DFT results

r2SCAN+rVV10 predicts that C18H30N4O8S2 (space group P-1) has a distance to the next valence band of 0.07 eV.
r2SCAN meta-GGA predicts that triclinic Mo₄Na₆O₂₁U₂ (space group P-1) has a distance to the next valence band of 0.09 eV.
r2SCAN meta-GGA predicts that monoclinic AgO₂Pt (space group C2/m) has a distance to the next valence band of 0.77 eV.
r2SCAN meta-GGA predicts that Sr2Nb2O7 (space group Cmcm) has a distance to the next valence band of 0.01 eV.
r2SCAN+rVV10 predicts that monoclinic AsCs₃S₁₁Ta₂ (space group P2₁/c) has a distance to the next valence band of 0.00 eV.
r2SCAN+rVV10 gives NaTlAg2Te2 (space group P-3m1) a distance to the next valence band of 0.00 eV.
r2SCAN meta-GGA predicts that triclinic In₁₁O₂₄Sb₃ (space group P1) has a distance to the next valence band of 0.01 eV.
r2SCAN meta-GGA gives cubic AsO₆Sr₂Y (space group Fm-3m) a distance to the next valence band of 0.00 eV.
r2SCAN+rVV10 gives BSeCl (space group C2/m) a distance to the next valence band of 0.07 eV.
r2SCAN+rVV10 predicts that monoclinic C₂₀H₈Cl₂N₄O₄ (space group P2₁/c) has a distance to the next valence band of 0.00 eV.
r2SCAN+rVV10 predicts that triclinic CsS₃ (space group P-1) has a distance to the next valence band of 0.12 eV.
r2SCAN+rVV10 predicts that orthorhombic rubidium germanium iodide (RbGeI₃) (space group Pnma) has a distance to the next valence band of 0.00 eV.
r2SCAN meta-GGA gives monoclinic LiO₁₂P₄Rh (space group C2/c) a distance to the next valence band of 0.00 eV.
r2SCAN+rVV10 gives orthorhombic GeS₂Se₂Sr₂ (space group Ama2) a distance to the next valence band of 0.00 eV.
r2SCAN meta-GGA predicts that Ca2CeF8 (space group C2/m) has a distance to the next valence band of 0.00 eV.
r2SCAN+rVV10 predicts that rhombohedral AcBaSbTe (space group R3m) has a distance to the next valence band of 0.00 eV.